Simulation summary

According to BEEF-vdW, Au-site Al in Au4 Ti1 (#87) (25% Al) (remark: doubtful: the average over energy may be far from the value at the Fermi level itself, and can even change the other way) has a mean density of states in a window of roughly ±0.4 eV centred on EF of 0.634 states/eV per atom.

According to HSE06, a neutral Br antisite on the N site in Br2 Li5 N1 (#71) (40-atom cell, from the pure elements) (remark: doubtful: it includes the strain energy of another functional's geometry) has a defect formation enthalpy ΔHf of 2.2 eV.

According to HSE06, Rb1 Sb1 Sr1 (#129) has a theoretical band gap of 1.8 eV.

At the r²SCAN level, Co1 Nb2 Rh1 (#123) shows a formation energy per atom of -0.2 eV per atom.

At the rVV10 level, a two-dimensional crystal of orthorhombic CuGeO₃ (#51) (2 layers) (remark: not the ground state) shows a magnetic moment per atom of 0.2 μ_B/atom.

According to PBEsol, α-TcCl₃ has a theoretical widest band gap in the vicinity of the Fermi level of 0.764 eV and a theoretical E_LUMO − E_HOMO of 0.764 eV.

At the PBEsol level, As2 Na3 Sb1 Sr3 (#189) shows a conduction-band effective mass of 0.12 mₑ.

At the HSE06@PBE level, Cl8 I3 Sb1 (#2) shows a theoretical widest band gap in the vicinity of the Fermi level of 2.062 eV and a theoretical E_LUMO − E_HOMO of 2.062 eV.

At the BEEF-vdW level, Ge6 Nb1 Sc9 (#162) (far pair) (remark: doubtful: the average over energy may be far from the value at the Fermi level itself, and can even change the other way) shows a mean density of states in a window of roughly ±0.4 eV centred on EF of 0.727 states/eV per atom.

According to PET-OMat-S (machine-learned potential), Cr2 Ta1 W1 (#123) has a bulk modulus K of 245 GPa.

According to HSE06, a thin film exposing the (110) face of Al3 Mg1 Ru2 (about 9 Å thick (on the ordered crystal's own axes)) has a mean density of states in a window of roughly ±0.2 eV centred on EF of 0.331 states/eV per atom.

According to SG4, Te-site Cl (next to 3 Hg and 1 Mg) in Hg2 Mg1 S1 Te2 (#8) (1 in 12) (remark: doubtful: it includes the strain energy of another functional's geometry) has a substitution energy of -0.5 eV.